Computed values

[PET-OMat-S (machine-learned potential)] NbV2TiO8 (Pm, no. 6) (remark: doubtful: it relaxed to a cell whose proportions differ from the given one's by over 8%): lowest q = 0 optical phonon frequency ν_opt (minus sign if imaginary) = 29.77 cm-1
[PET-MAD-S 1.6+D3(BJ) (machine-learned potential)] Al3PAsSb (Imm2, no. 44): lowest q = 0 optical phonon frequency ν_opt (minus sign if imaginary) = 75.23 cm-1
[DFT (PBE)] HgPbSeTe (Pmm2, no. 25): lowest q = 0 optical phonon frequency ν_opt (minus sign if imaginary) = 13.86 cm-1
[DFT (PBEsol)] GeSi3 (Fmm2, no. 42), uniaxial strain ε = -1.5% along [001]: lowest q = 0 optical phonon frequency ν_opt (minus sign if imaginary) = 111.5 cm-1
[PET-OMAD-S (machine-learned potential)] MoWSe6 (P4/mmm, no. 123): lowest q = 0 optical phonon frequency ν_opt (minus sign if imaginary) = -72.07 cm-1
[MACE-MPA-0 (machine-learned potential)] Sr2HfTiO6 (Pmm2): lowest q = 0 optical phonon frequency ν_opt (minus sign if imaginary) = -160.1 cm-1
[SevenNet-0 (machine-learned potential)] SnSi5C4Ge2 (P3m1, no. 156): lowest q = 0 optical phonon frequency ν_opt (minus sign if imaginary) = 47.51 cm-1
[MACE-MPA-0 (machine-learned potential)] Ru2PbBaO6 (I-42m, no. 121): lowest q = 0 optical phonon frequency ν_opt (minus sign if imaginary) = -59.08 cm-1
[MACE-MPA-0 (machine-learned potential)] TiBiFe2O6 (R3) (remark: not the ground state): lowest q = 0 optical phonon frequency ν_opt (minus sign if imaginary) = 103.5 cm-1
[SevenNet-0 (machine-learned potential)] Ba3Ga3Si2VO14 (P321): lowest q = 0 optical phonon frequency ν_opt (minus sign if imaginary) = 78.37 cm-1
[DFT (PBEsol)] AlGa2SbAs2 (Imm2, no. 44): lowest q = 0 optical phonon frequency ν_opt (minus sign if imaginary) = 59.12 cm-1
[DFT (PBE)] 3R-copper indium oxide: lowest q = 0 optical phonon frequency ν_opt (minus sign if imaginary) = 121.8 cm-1